DFT results

Task: estimate the r2SCAN meta-GGA result for tetragonal CeMg₂Si₂ in #123.
Answer: ω_p 1.50 eV, v_F,rms 1.85 ×10⁵ m/s, product of resistivity and mean free path 51.5 ×10⁻¹⁶ Ω m², smallest intraband plasma frequency 1.33 eV, highest plasma frequency ω_p in any direction 1.58 eV and ρλ product along the best axis 44.3 ×10⁻¹⁶ Ω m²